trigonal MgCd3Zn2S6 (magnesium cadmium zinc sulfide) [P3m1, #156], (0001)-plane biaxial strain: +1%
functional: DFT (PBE)
εzz (z normal to the (0001) plane): -0.734 %

wurtzite beryllium telluride, (0001)-plane biaxial strain: -0.75%
functional: DFT (PBEsol)
εzz (z normal to the (0001) plane): 0.254 %

rhombohedral zinc tin nitride [R3m, #160], (0001)-plane biaxial strain: +1%
functional: DFT (r2SCAN)
εzz (z normal to the (0001) plane): -0.619 %

dolomite-type MgCdC2O6 [R-3], -1.5% biaxial strain in the (0001) plane
functional: DFT (PBE)
εzz (z normal to the (0001) plane): 1.704 %

trigonal LaLuSc2O6 (lanthanum lutetium scandium oxide) [P-3m1, #164], (0001)-plane biaxial strain: +0.5%
functional: DFT (r2SCAN)
εzz (z normal to the (0001) plane): -0.515 %

trigonal intermetallic PtHgIn [P3m1, #156], (0001)-plane biaxial strain: -3.6%
functional: DFT (r2SCAN)
εzz (z normal to the (0001) plane): 5.885 %

trigonal AgCuBr2 (silver copper bromide) [P3m1, #156], (0001)-plane biaxial strain: +1%
functional: DFT (PBE)
εzz (z normal to the (0001) plane): -0.948 %

MoSeTe [P-6m2], +2% biaxial strain in the (0001) plane
functional: rev-vdW-DF2
εzz (z normal to the (0001) plane): -0.972 %

trigonal magnesium germanium nitride [P3m1, #156], (0001)-plane biaxial strain: +0.5%
functional: DFT (PBE)
εzz (z normal to the (0001) plane): -0.224 %

trigonal CdZn2S3 (cadmium zinc sulfide) [P3m1, #156], (0001)-plane biaxial strain: +1.6%
functional: DFT (PBEsol)
εzz (z normal to the (0001) plane): -1.122 %

rhombohedral HfZr3C3N [R3m, #160], (0001)-plane biaxial strain: +0.8%
functional: DFT (r2SCAN)
εzz (z normal to the (0001) plane): -0.393 %

trigonal ordered Hf0.25Zr0.75Se2 [P-3m1, #164], (0001)-plane biaxial strain: -0.8%
functional: PBE+D3(BJ)
εzz (z normal to the (0001) plane): 0.304 %

Hf5CuSn3 [P63/mcm], +1% biaxial strain in the (0001) plane
functional: DFT (PBEsol)
εzz (z normal to the (0001) plane): -0.522 %

hexagonal manganese telluride [P63/mmc, #194], (0001)-plane biaxial strain: +1.2%
functional: DFT (PBEsol)
εzz (z normal to the (0001) plane): -0.947 %

rhombohedral ScZnAlO4 (scandium zinc aluminum oxide) [R3m, #160], (0001)-plane biaxial strain: -1%
functional: DFT (PBEsol)
εzz (z normal to the (0001) plane): 0.860 %

trigonal ordered Ga0.5Al0.5N [P3m1, #156], (0001)-plane biaxial strain: +2%
functional: DFT (PBEsol)
εzz (z normal to the (0001) plane): -1.050 %